DFT results

bare ruthenium(0001), reaction Ru(tmm)(CO)3 → C7H5O3Ru* + H* (by C-H scission; Ru(tmm)(CO)3 = tricarbonyl(trimethylenemethane)ruthenium) at a full inhibitor layer of diethyl sulfide (bound by Et2S → C2H5S* + C2H5*; 2.5 per nm²), supercell area of 1.57 nm²; rev-vdW-DF2//r²SCAN+rVV10 (remark: not checked against measurements; the inhibitors move aside, over an unknown barrier); ΔE, separated reactants → adsorbed products: -0.79 eV
W(110), with half a layer of O in threefold hollows (2×1), tricarbonyl(trimethylenemethane)ruthenium adsorbed on a full inhibitor layer of aniline (bound by aniline → C6H6N* + ½ H2; 3.5 per nm²), less one molecule per cell,, 1.70 nm² cell; optB88-vdW//r²SCAN+rVV10 (remark: not checked against measurements); non-dissociative adsorption energy (negative if bound): -1.13 eV
bare TiN(100), reaction [C6H5O3P]H* + Ru(EtCp)2 → [C6H5O3P]Ru(EtCp)* + EtCpH (Ru(EtCp)2 = bis(ethylcyclopentadienyl)ruthenium) at a full inhibitor layer of phenylphosphonic acid (bound by PhPO3H2 → PC6H6O3* + ½ H2; 4.5 per nm²), less one molecule per cell,, 1.78 nm² cell; r²SCAN+rVV10 (remark: not checked against measurements); ΔE, separated reactants → adsorbed products: 2.02 eV; net reaction energy with reactants and products at infinite separation: 2.59 eV
β-Si3N4(0001) with 6.0 OH and 6.0 NH per nm², carrying the product of O-H* + Ru(PhEt)(Et-chd) → O-Ru(PhEt)(Et-chd·H)*, reaction Ru(PhEt)(Et-chd·H)* + H2 → RuH(PhEt)(Et-chd·H)* + H* (with that H on an atom that held the fragment), 1.50 nm² cell, gas at 10 Pa; transition-state theory on ωB97M-V//r²SCAN+rVV10 (remark: not checked against measurements; a lower path may exist; the slab has a lower form; with estimated vibrations); log k (base 10, k in s⁻¹) for the surface reaction from the adsorbed state at 250 °C: 1.8
amorphous HfO2 with 6.7 OH per nm², reaction Hf(NMe2)4 → HfC8H24N4(H)* (in which the surface's O-H bond parts, with what it took from the surface in brackets; Hf(NMe2)4 = tetrakis(dimethylamido)hafnium) at a full inhibitor layer of (dimethylamino)dimethyl(3,3,3-trifluoropropyl)silane (bound by SiMe2(C2H4CF3)(NMe2) + H* → SiC5H10F3* + C2H7N; 1.7 per nm²), less one molecule per cell,, 1.19 nm² cell, gas at 10 Pa; transition-state theory on optB88-vdW//r²SCAN+rVV10 (remark: not checked against measurements; one patch of a glass that a learned potential made; with estimated vibrations); log k (base 10, k in s⁻¹) for the surface reaction from the adsorbed state at 250 °C: 8.6
amorphous MoO3 slab with a surface OH density of 4.1 per nm², modeling the native oxide on molybdenum, reaction Ru(EtCp)2 → C14H17Ru* + H* (by C-H scission; Ru(EtCp)2 = bis(ethylcyclopentadienyl)ruthenium) at a full inhibitor layer of acetic acid (bound by AcOH + OH* → C2H3O2* + H2O; 4.1 per nm²), supercell area of 1.46 nm²; HSE06-D3(BJ)//r²SCAN+rVV10 (remark: not checked against measurements; a structure isn't fully relaxed; one patch of a glass that a learned potential made; other bonds change too; the reference layer relaxed to a lower form); transition-state energy relative to the separated reactants: -0.22 eV; inhibitor-induced shift in transition-state energy (inhibited minus uninhibited surface, each at its best site): -0.22 eV; ΔE, separated reactants → adsorbed products: -0.79 eV
bare copper(111), HfCl4 adsorbed on a full inhibitor layer of imidazole (bound by imidazole → C3H3N2* + ½ H2; 6.1 per nm²), less one molecule per cell,, supercell area of 1.48 nm²; optB88-vdW//r²SCAN+rVV10 (remark: not checked against measurements); non-dissociative adsorption energy (negative if bound): -0.93 eV
amorphous SiO2 slab terminated by 4.1 F per nm², tetrakis(ethylmethylamido)hafnium adsorbed, supercell area of 1.45 nm²; r²SCAN+rVV10 (remark: one patch of a glass that a learned potential made; the slab has a lower form); shortest adsorbate–surface N–Si distance (N of the adsorbate, Si of the surface): 1.85 angstrom; shortest adsorbate–surface Hf–F distance (Hf of the adsorbate, F of the surface): 2.23 angstrom; adsorption-induced elongation of the molecule's longest-stretched Hf-N bond: 19 %; net QTAIM (Bader) charge of the adsorbed species: 0.13 e